We ran rSCAN on triclinic Ga3Al5N4P4 (P1) (remark: doubtful: it includes the strain energy of another functional's geometry) and found that its energy of mixing from Ga2NP and Al2NP in the Cm structure is 35.00 meV/atom.
When triclinic GaAl7N4P4 (P1) is calculated with PBEsol+D3(BJ) (remark: doubtful: it includes the strain energy of another functional's geometry), the energy of mixing from Ga2NP and Al2NP in the Cm structure is 17.72 meV/atom.